Al2O3/cation-terminated In0.5Ga0.5As(001), O atom (bonded to 2 Al at 1.78 to 1.90 Å and 1 In at 2.05 Å; 4.7 Å from the defect's centre; 1.4 Å into the amorphous Al2O3 from the interface) at an O vacancy (charge 0; 4.5 Å into the amorphous Al2O3 from the interface) in a stack / PBEsol ΔSCF on HSE06 geometries (remark: atoms' shifts narrowly missed their lab check; one small model of the interface; the alloy is an ordered stand-in) / O 1s binding energy shift relative to the average inside the defect-free amorphous Al2O3 -0.57 eV / initial-state contribution to the O 1s core-level shift relative to the mean line position inside defect-free amorphous Al2O3 0.35 eV / final-state term in ΔE_B(O 1s), taking the interior mean of the defect-free amorphous Al2O3 as zero -0.92 eV